Simulation summary

When TaO(AsO4) (P212121) is calculated with r²SCAN (remark: without LO-TO splitting), the highest-frequency Γ mode without LO–TO splitting is 1064 1/cm.
When ZrSn2O6 (P42/mnm) is calculated with a fit to the RPA's screening (on r²SCAN's bands), the range-separation parameter is 1.42 Å⁻¹.
We ran r²SCAN on orthorhombic B₄CoSc (Cmmm) and found that its volumetric mass density is 4.76 g/cm³, its decomposition energy ΔEd (compound minus competing phases) is -38 meV per atom, its cohesive energy is 6.24 eV/atom and its electronic DOS g(EF) is 0.26 per eV per atom.
We ran r²SCAN on trigonal P₂S₄SrY₅ (P3̄m1) and found that its smallest eigenvalue of the plasma frequency tensor is 2.46 eV, its principal plasma energy ratio ħω_p,mid/ħω_p,max is 1, its solar absorptance of a flat surface is 45 %, its luminous transmittance in daylight (10 nm film) is 90 %, its plasmonic quality factor −ε1/ε2 at 633 nm is 0.00 and its reflectance at 633 nm is 17 %.
When 1T-HfS2 (P-3m1) is calculated with HSE06, on the structure from r²SCAN+rVV10, of the electrons alone, at long wavelengths, the birefringence Δn calculated with HSE06 is 0.695 and the HSE06 refractive index is 2.621. Measurements on it find a refractive index of 2.49.
When CaSi7As2 (P-4m2) is calculated with r²SCAN, the net magnetization is 0.00 μB per atom.
We ran r²SCAN on the (001) surface of orthorhombic Lu₃Se₂Sn (Immm) and found that its WF is 3.07 eV.
We ran r²SCAN+rVV10 on monoclinic P₃PaSr₂ (C2/m) and found that its net magnetization is 0.00 μB per atom.